{"formula": "α-Al2O3", "sg": "R-3c", "case": "Y on Al's site, charge +1, spin 1/2, about C1 symmetry, nucleus: Al with 5 O at 1.79 to 2.00 Å, 2.34 Å from the atom with the most spin", "xc": "r²SCAN on HSE06 geometries", "remark": "the sign means little, as η is near 1", "quadrupole coupling eQVzz/h of ²⁷Al [MHz]": -6.65}
{"formula": "wurtzite AlN", "sg": "P63mc", "case": "vacancy of Al, charge 0, spin 3/2, about C3v symmetry, nucleus: Al with 4 N at 1.89 to 1.91 Å, 5.94 Å from the atom with the most spin", "xc": "DD-PBE0 on HSE06 geometries", "quadrupole coupling eQVzz/h of ²⁷Al [MHz]": 2.73, "net spin on the atom (in its Voronoi cell) [electrons]": -0.001}
{"formula": "antiferrodistortive SrTiO3", "case": "aluminum replacing titanium, charge +1, spin 1, about C1 symmetry, nucleus: Al with 6 O at 1.87 to 1.94 Å, part of the defect, 1.94 Å from the atom with the most spin", "xc": "PBEsol on HSE06 geometries", "remark": "some of the distortion may be the host's own", "quadrupole coupling eQVzz/h of ²⁷Al [MHz]": -1.51, "net spin on the atom (in its Voronoi cell) [electrons]": -0.011}